Simulation summary

With DFT (PBEsol), we obtain for the band of the symmetric C-H stretch of CH3 bonded to N (6 modes per cell) at the reacting site after the step O-H* + HfCp(NMe2)3 → O-Hf(NMe2)3* + CpH on α-cristobalite SiO2(101) with 4.9 single silanols per nm² (1.6 nm² cell) (remark: not checked against measurements; the product may have lower forms; rough, from few k-points) an infrared intensity (per cell, summed over both in-plane directions) of 510 km/mol.